Task: estimate the r²SCAN on HSE06 geometries result for a nitrogen-on-gallium antisite in hexagonal GaN (charge -1, spin 1/2, about Cs symmetry, nucleus: Ga with 4 N at 1.91 to 1.98 Å, 3.0 Å from the atom with the most spin, mean of 2 alike) (remark: the isotropic part lacks core polarization; in a test radical the isotropic part was over 25% off the all-electron value).
Answer: A_iso(⁶⁹Ga) 68.3 MHz and axial hyperfine coupling constant b of ⁶⁹Ga (with A∥ = a + 2b) 4.90 MHz

Task: estimate the PBEsol on HSE06 geometries result for a magnesium-for-gallium substitution in β-Ga2O3 [C2/m, #12] (charge +1, spin 1, on the Ga site with 6 O at a mean 2.00 Å, about C1 symmetry, nucleus: Ga with 4 O at 1.82 to 1.90 Å, 4.3 Å from the atom with the most spin, mean of 2 alike) (remark: the isotropic part lacks core polarization).
Answer: A_iso(⁶⁹Ga) -18.2 MHz and axial hyperfine coupling constant b of ⁶⁹Ga (with A∥ = a + 2b) 0.52 MHz